Crystal & Space group & Functional & Remark & Result \\
\hline
ErSi on BAs(110) & - & r2SCAN with HSE06 band edges & this method failed a lab check: a barrier's change between two contacts on one III–V crystal; this method failed a lab check: a barrier's change between two nitrides or other such compounds on Si or Ge; 4f levels left out & n-type SBH 1.45 eV; p-type SBH 0.314 eV \\
Hf1 N3 Sc2 & P$\bar{3}$m1 & r2SCAN & - & volumetric mass density 7.52 g/cm3; decomposition energy ΔE$_{d}$ (compound minus competing phases) 13 meV atom⁻¹; E$_{coh}$ 6.96 eV atom⁻¹; DOS at the Fermi level 0.17 per eV per atom \\
CeO$_{2}$(110) (fluorite type)–Ag(001) interface & - & r2SCAN+rVV10 & - & equilibrium interfacial distance d$_{0}$ 2.47 Å \\
Pm-3m HoMg(100) on Pnma Sb2S3(100) & - & r2SCAN+rVV10 & this method failed a lab check: work of separation & W$_{sep}$ 4.44 J m⁻² \\
YPd$_{3}$(110) [Pm$\bar{3}$m]/ZnSiAs$_{2}$(101) [I$\bar{4}$2d] interface & - & r2SCAN+rVV10 & this method failed a lab check: work of separation & W$_{sep}$ 2.27 J m⁻² \\
FeNi(100) [P4/mmm]/MgS(100) [Fm$\bar{3}$m] interface, coincidence cell 2 & - & r2SCAN+rVV10 & - & shortest interatomic distance across the interface 2.20 Å; interface dipole potential 0.970 eV \\
P-3m1 Ni2In3(0001) on Fd-3m Si(111) & - & r2SCAN+rVV10 & - & shortest interatomic distance across the interface 2.34 Å; interface dipole potential -0.725 eV \\
PbTiO$_{3}$(100) [P4mm]/BiOI(001) [P4/nmm] interface & - & r2SCAN+rVV10 & - & W$_{sep}$ 0.406 J m⁻²; shortest interatomic distance across the interface 3.16 Å; interface dipole potential 0.838 eV \\
Nb$_{3}$Au(111) [Pm$\bar{3}$n]/Ge$_{2}$Sb$_{2}$Te$_{5}$(0001) [P$\bar{3}$m1] interface & - & r2SCAN+rVV10 & - & shortest interatomic distance across the interface 2.80 Å; interface dipole potential -0.804 eV \\
SrGeO$_{3}$(100) [C2/c]/BiOF(001) [P4/nmm] junction, coincidence cell 2 & - & r2SCAN+rVV10 with HSE06 band edges & - & valence-band edge of SrGeO$_{3}$ above that of BiOF -0.356 eV; conduction-band edge of SrGeO$_{3}$ above that of BiOF 0.709 eV \\
GeO$_{2}$(10$\bar{1}$1) [P3$_{1}$21]/AlAsO$_{4}$(01$\bar{1}$2) [P3$_{1}$21] interface & - & r2SCAN+rVV10 & - & shortest interatomic distance across the interface 1.71 Å \\
2D heterostructure InOCl/SnS & - & r2SCAN+rVV10 with HSE06 band edges & this method failed a lab check: barrier for holes & valence-band edge of SnS above that of InOCl 3.57 eV \\
I4/mmm Bi2O2Se(103) on P-3m1 CaMg2As2(0001) & - & r2SCAN+rVV10 with HSE06 band edges & - & valence-band edge of Bi$_{2}$O$_{2}$Se above that of CaMg$_{2}$As$_{2}$ -1.23 eV; conduction-band edge of Bi$_{2}$O$_{2}$Se above that of CaMg$_{2}$As$_{2}$ -2.13 eV \\
junction between SrHfO$_{3}$ and LaLuO$_{3}$ on a (001) LaLuO$_{3}$ substrate & - & a dielectric-dependent hybrid + spin-orbit coupling & - & valence-band edge of SrHfO$_{3}$ above that of LaLuO$_{3}$ -0.735 eV; calculated E$_{g}$(SrHfO$_{3}$) 6.26 eV; calculated E$_{g}$(LaLuO$_{3}$) 6.56 eV \\
TiO$_{2}$(101) [I4$_{1}$/amd]/LiAlGe(110) [F$\bar{4}$3m] junction & - & r2SCAN+rVV10 with HSE06 band edges & - & valence-band edge of TiO$_{2}$ above that of LiAlGe -3.36 eV; conduction-band edge of TiO$_{2}$ above that of LiAlGe -0.0881 eV \\
SrMg$_{2}$Bi$_{2}$(0001) [P$\bar{3}$m1]/Ag$_{2}$BaS$_{2}$(0001) [P$\bar{3}$m1] interface & - & r2SCAN+rVV10 & - & W$_{sep}$ 1.09 J m⁻²; shortest interatomic distance across the interface 2.44 Å; interface dipole potential -0.208 eV \\